DFT results

Zn3S2Se (R3m) (+4.5% biaxial strain in the (0001) plane, other dimensions held) was studied in r2SCAN, where its mean distance to the nearest neighbour equals 2.400 Å, its shortest distance from Se to its first shell of neighbours equals 2.487 Å and its longest distance from Se to its first shell of neighbours equals 2.501 Å. Rb3KI4 (Cmmm, orthorhombic) (-3% biaxial strain parallel to (001), zero out-of-plane strain) was studied in r2SCAN, where its mean distance to the nearest neighbour equals 3.538 Å, its shortest distance from K to its first shell of neighbours equals 3.492 Å and its longest distance from K to its first shell of neighbours equals 3.553 Å. Within PBEsol, β-HgS (F-43m, cubic) (+2.4% shear deformation between [110] and [001]) is found to have a mean distance to the nearest neighbour of 2.548 Å, a shortest distance from Hg to its first shell of neighbours of 2.548 Å and a longest distance from Hg to its first shell of neighbours of 2.552 Å. Zr3SeTe5 (P3m1, trigonal) (+1.6% biaxial strain parallel to (0001), zero out-of-plane strain) was studied in r2SCAN+D3(BJ), where its mean distance to the nearest neighbour equals 2.868 Å, its shortest distance from Zr to its first shell of neighbours equals 2.710 Å and its longest distance from Zr to its first shell of neighbours equals 2.936 Å. Within r2SCAN+D3(BJ), Y4Sb2S3 (P-3m1, trigonal) (cell parameters taken from Bi4Sb2S3) is found to have a mean distance to the nearest neighbour of 2.832 Å and a mean distance from the Y site to its first shell of neighbours of 2.867 Å. MgTiO3 (Cmcm, orthorhombic) (cell parameters taken from MgSiO3) was studied in HSE06, where its mean distance to the nearest neighbour equals 1.886 Å and its mean distance from the Ti site to its 6 nearest neighbours equals 1.877 Å. MoCr7 (I4/mmm, tetragonal) (+2% biaxial strain parallel to (001), zero out-of-plane strain) was studied in r2SCAN, where its mean distance to the nearest neighbour equals 2.510 Å, its shortest distance from Mo to its first shell of neighbours equals 2.544 Å and its longest distance from Mo to its first shell of neighbours equals 2.544 Å. Within r2SCAN, YLaAl2Si2 (P-3m1, trigonal) (cell parameters taken from CaLaAl2Si2) is found to have a mean distance to the nearest neighbour of 2.697 Å and a mean distance from the Y site to its 12 nearest neighbours of 3.216 Å. Within r2SCAN, Li2AgSn (Fm-3m, cubic) (cell parameters taken from Rh2AgSn) is found to have a mean distance to the nearest neighbour of 2.742 Å and a mean distance from the Li site to its 8 nearest neighbours of 2.742 Å. Within r2SCAN, Li3PSe4 (P-43m) (on the lattice of Li3PS4) is found to have a mean distance to the nearest neighbour of 2.315 Å and a mean distance from the Se site to its first shell of neighbours of 2.214 Å. Within r2SCAN, CuTa2Sb3 (P-4m2, tetragonal) (cell parameters taken from CuZr2Sb3) is found to have a mean distance to the nearest neighbour of 2.906 Å and a mean distance from the Ta site to its 9 nearest neighbours of 2.987 Å. Within r2SCAN, 2H-SiC (+1.2% shear deformation between [11-20] and [1-100]) is found to have a mean distance to the nearest neighbour of 1.878 Å, a shortest distance from Si to its first shell of neighbours of 1.878 Å and a longest distance from Si to its first shell of neighbours of 1.897 Å. MgCd3S3Te (Pmn2_1, orthorhombic) (cell parameters taken from MgHg3S3Te) was studied in HSE06, where its mean distance to the nearest neighbour equals 2.546 Å and its mean distance from the Cd site to its 4 nearest neighbours equals 2.633 Å. Cs4Ca2Te3S (Cm, monoclinic) (+1.5% shear deformation between [001] and [010]) was studied in r2SCAN, where its mean distance to the nearest neighbour equals 3.190 Å, its shortest distance from Te to its first shell of neighbours equals 3.036 Å and its longest distance from Te to its first shell of neighbours equals 3.080 Å. Within HSE06, InGa4PAs4 (R3m) (+1.5% biaxial strain in the (0001) plane, other dimensions held) is found to have a mean distance to the nearest neighbour of 2.466 Å, a shortest distance from P to its first shell of neighbours of 2.382 Å and a longest distance from P to its first shell of neighbours of 2.477 Å. RuAlCl6 (R-3m) (+2% uniaxial strain along [0001], other dimensions held) was studied in r2SCAN+rVV10 (remark: not the ground state), where its mean distance to the nearest neighbour equals 2.339 Å, its shortest distance from Cl to its first shell of neighbours equals 2.335 Å and its longest distance from Cl to its first shell of neighbours equals 2.367 Å.